First-principles data

At the DD-PBE0 on HSE06 geometries level, interstitial O in monoclinic HfO2 in P21/c (charge +1, spin 1/2, about C1 symmetry, nucleus: Hf with 8 O at 2.08 to 2.28 Å, 2.17 Å from the atom with the most spin) shows a net spin within the atom's Voronoi cell of -0.012 electrons.

According to r²SCAN, the nitrogen-hydrogen pair (N(C)–H(i)) in 3C-SiC (in its lowest form at each charge) (remark: not checked against measurements) has a defect relaxation volume for q = 0 of -0.4 Å^3, a (dE_f/dε_∥)_min over orientations, (001) biaxial strain, tension positive, q = 0 of 4 meV/%, a maximum dE_f/dε over defect orientations for biaxial tensile strain in the (001) plane, charge state 0 of 15 meV/%, a rate of change of the formation energy with uniaxial-stress tensile strain along [110], q = 0, lowest value over orientations of -6 meV/% and a strain derivative of the defect formation energy for uniaxial stress along [110] (tensile strain positive), charge state 0, maximum over defect orientations of 22 meV/%.

At the transition-state theory on optB88-vdW//r2SCAN+rVV10 level, the reaction Hf(NMe2)4 → C8H23HfN4* + H* (by C-H scission; Hf(NMe2)4 = tetrakis(dimethylamido)hafnium) at a full inhibitor layer of pyridine (bound by pyridine → C5H4N* + ½ H2; 4.7 per nm²), less one molecule per cell, on Cu(111) (clean surface) (1.48 nm² cell, gas at 10 Pa) (remark: not checked against measurements; from a constrained structure, not a true saddle; with estimated vibrations) shows an Arrhenius activation energy of the reaction from the adsorbed state at 250 °C of 1.48 eV, a log10 of the rate constant from the adsorbed state in s⁻¹ at 250 °C of -4.3 and a log10 of the fraction of impinging molecules that react at 250 °C of -13.3.

At the ωB97M-V//ωB97X-D3(BJ) level, the gas-phase dissociation InMe2(SiCl3)⁻ → InMe2 + SiCl3⁻ (remark: not checked against measurements) shows a ΔE of dissociation at 0 K of 1.14 eV.